When ZrMoP [P-62m] is calculated with DFT-r2SCAN, the density of states at the Fermi level is 0.38 per eV per atom.

We ran DFT-r2SCAN on orthorhombic Ga3 Ir1 V12 [Pmmm, No. 47] and found that its density of states at the Fermi level is 1.06 per eV per atom.

We ran DFT-r2SCAN on tetragonal Hf1 P1 Pt5 [P4/mmm, No. 123] and found that its density of states at the Fermi level is 0.35 per eV per atom.

We ran DFT-r2SCAN on tetragonal Al1 La2 Ni4 P3 [P-4m2, No. 115] and found that its density of states at the Fermi level is 0.46 per eV per atom.